Calculated properties

[scalar-relativistic ωB97M-V] single gas-phase pair of neutral Ca and I atoms, lowest electronic state found, relative to the separate atoms (remark: not checked against measurements): interaction energy (0.25 Å apart) = 10840.8 eV, interaction energy (0.3 Å apart) = 7056.0 eV, interaction energy (0.35 Å apart) = 4761.9 eV, interaction energy (0.4 Å apart) = 3349.8 eV, interaction energy (0.45 Å apart) = 2442.2 eV, interaction energy (0.5 Å apart) = 1830.8 eV
[scalar-relativistic CCSD(T)] single gas-phase pair of neutral Se and Rb atoms, lowest electronic state found, relative to the separate atoms (remark: not checked against measurements): interaction energy (0.8 Å apart) = 385.2 eV, interaction energy (0.9 Å apart) = 248.8 eV, interaction energy (1 Å apart) = 166.3 eV, interaction energy (1.1 Å apart) = 112.1 eV, interaction energy (1.2 Å apart) = 75.71 eV, interaction energy (1.3 Å apart) = 51.18 eV
[scalar-relativistic r²SCAN] single gas-phase pair of neutral S and Kr atoms, lowest electronic state found, relative to the separate atoms (remark: not checked against measurements): interaction energy (0.5 Å apart) = 1156.1 eV, interaction energy (0.6 Å apart) = 647.5 eV, interaction energy (0.7 Å apart) = 395.2 eV, interaction energy (0.8 Å apart) = 258.9 eV, interaction energy (0.9 Å apart) = 174.4 eV, interaction energy (1 Å apart) = 117.2 eV
[scalar-relativistic Hartree-Fock] single gas-phase pair of neutral K and Zn atoms, lowest electronic state found, relative to the separate atoms (remark: not checked against measurements): interaction energy (0.5 Å apart) = 1092.1 eV, interaction energy (0.6 Å apart) = 580.6 eV, interaction energy (0.7 Å apart) = 329.3 eV, interaction energy (0.8 Å apart) = 202.0 eV, interaction energy (0.9 Å apart) = 131.5 eV, interaction energy (1 Å apart) = 88.58 eV
[scalar-relativistic Hartree-Fock] an isolated pair of neutral Li and Hg atoms, lowest electronic state found, relative to the separate atoms (remark: not checked against measurements): interaction energy (0.125 Å apart) = 9861.0 eV, interaction energy (0.15 Å apart) = 6997.2 eV, interaction energy (0.2 Å apart) = 3877.4 eV, interaction energy (0.25 Å apart) = 2388.7 eV, interaction energy (0.3 Å apart) = 1580.4 eV, interaction energy (0.35 Å apart) = 1087.2 eV
[scalar-relativistic PBE0] an isolated pair of neutral Li and Se atoms, lowest electronic state found, relative to the separate atoms (remark: not checked against measurements): interaction energy (0.8 Å apart) = 52.75 eV, interaction energy (0.9 Å apart) = 34.44 eV, interaction energy (1 Å apart) = 23.22 eV, interaction energy (1.1 Å apart) = 15.66 eV, interaction energy (1.2 Å apart) = 10.26 eV, interaction energy (1.3 Å apart) = 6.347 eV
[scalar-relativistic PBE0] single gas-phase pair of neutral B and I atoms, lowest electronic state found, relative to the separate atoms (remark: not checked against measurements; the basis may hold a barely bound electron too tightly): interaction energy (0.15 Å apart) = 8750.1 eV
[scalar-relativistic Hartree-Fock] single gas-phase pair of neutral Mn and As atoms, lowest electronic state found, relative to the separate atoms (remark: not checked against measurements): interaction energy (0.25 Å apart) = 8712.1 eV, interaction energy (0.3 Å apart) = 5677.9 eV, interaction energy (0.35 Å apart) = 3921.2 eV, interaction energy (0.4 Å apart) = 2660.2 eV, interaction energy (0.45 Å apart) = 1842.8 eV, interaction energy (0.5 Å apart) = 1317.0 eV